First-principles data

Within rVV10, PtNi3Si4 (Pm, no. 6) is found to have a computed band gap of 0.00 eV.

ZrSnS2Se2 (P3m1, no. 156) was studied in DFT (LDA), where its computed band gap equals 0.28 eV.

Within DFT-PBEsol, LaTl3 (Pm-3m) (on the lattice of LaIn3) is found to have a computed band gap of 0.00 eV. Measurements on unstrained LaTl3 (AuCu3 type, Pm-3m) find a band gap of 0 eV (a metal, no gap).

Within GW (G₀W₀@PBE), In2GaAlP4 (P-4m2, no. 115) (+1% biaxial (001) strain at constant perpendicular cell length) is found to have a computed band gap of 1.84 eV. Measurements on unstrained Al0.25Ga0.25In0.5P (alloy, F-43m) find a band gap of 2.25 eV (disordered alloy, at direct-indirect crossover composition).